Simulation summary

When H2 adsorbed on a full inhibitor layer of butanethiol (bound by BuSH + OH* → C4H9S* + H2O; 4.1 per nm²) on amorphous MoO3 with 4.1 OH per nm² (a model of molybdenum's native oxide) (1.46 nm² cell) is calculated with transition-state theory on r2SCAN+rVV10 (remark: this method missed its lab check on layers' densities and losses; one patch of a glass that a learned potential made), the log10 of the prefactor of molecular desorption in s⁻¹ (250 °C) is 12.8, the log10 of the rate constant of molecular desorption in s⁻¹ (250 °C) is 13.0, the log10 of the rate constant of molecular desorption in s⁻¹ (350 °C) is 13.0 and the log10 of the rate constant of molecular desorption in s⁻¹ (450 °C) is 12.9.
When H2 adsorbed on a full inhibitor layer of dichlorodimethylsilane (bound by SiMe2Cl2 + H* → SiC2H6Cl* + HCl; 2.8 per nm²) on amorphous SiO2 with 4.1 OH per nm² (1.45 nm² cell) is calculated with transition-state theory on r2SCAN+rVV10 (remark: this method missed its lab check on layers' densities and losses; one patch of a glass that a learned potential made; the slab has a lower form), the log10 of the prefactor of molecular desorption in s⁻¹ (250 °C) is 12.6, the log10 of the rate constant of molecular desorption in s⁻¹ (250 °C) is 12.9, the log10 of the rate constant of molecular desorption in s⁻¹ (350 °C) is 12.9 and the log10 of the rate constant of molecular desorption in s⁻¹ (450 °C) is 12.8.
We ran transition-state theory on r2SCAN+rVV10 on H2 adsorbed on a full inhibitor layer of 1,3-dimethylimidazol-2-ylidene (bound by IMe → C5H7N2* + ½ H2; 3.8 per nm²) on clean (0001) surface of ruthenium (supercell area of 1.57 nm²) (remark: this method missed its lab check on layers' densities and losses) and found that its log10 of the prefactor of molecular desorption in s⁻¹ (250 °C) is 12.3, its log10 of the rate constant of molecular desorption in s⁻¹ (150 °C) is 12.7, its log10 of the rate constant of molecular desorption in s⁻¹ (250 °C) is 12.6, its log10 of the rate constant of molecular desorption in s⁻¹ (350 °C) is 12.6 and its log10 of the rate constant of molecular desorption in s⁻¹ (450 °C) is 12.5.
When H2 adsorbed on a full inhibitor layer of butyl(dimethylamino)dimethylsilane (bound by SiMe2(nBu)(NMe2) → SiC8H20N* + ½ H2; 1.3 per nm²) on clean (111) surface of copper (supercell area of 1.48 nm²) is calculated with transition-state theory on r2SCAN+rVV10 (remark: this method missed its lab check on layers' densities and losses), the log10 of the prefactor of molecular desorption in s⁻¹ (250 °C) is 12.7, the log10 of the rate constant of molecular desorption in s⁻¹ (150 °C) is 12.6, the log10 of the rate constant of molecular desorption in s⁻¹ (250 °C) is 12.7, the log10 of the rate constant of molecular desorption in s⁻¹ (350 °C) is 12.6 and the log10 of the rate constant of molecular desorption in s⁻¹ (450 °C) is 12.6.
We ran transition-state theory on r2SCAN+rVV10 on H2 adsorbed on AlN(0001), with NH2 on three in four of the top Al atoms and NH3 on the rest, carrying the product of N-H* + MoOF4 → N-MoOF3* + HF (1.00 nm² cell) (remark: not checked against measurements; the polar slab has an unscreened field; the precursor's own reaction is doubtful; the reference surface relaxed to a lower form) and found that its log10 of the prefactor of molecular desorption in s⁻¹ (250 °C) is 12.8, its log10 of the rate constant of molecular desorption in s⁻¹ (150 °C) is 12.8, its log10 of the rate constant of molecular desorption in s⁻¹ (250 °C) is 12.9, its log10 of the rate constant of molecular desorption in s⁻¹ (350 °C) is 12.8 and its log10 of the rate constant of molecular desorption in s⁻¹ (450 °C) is 12.8.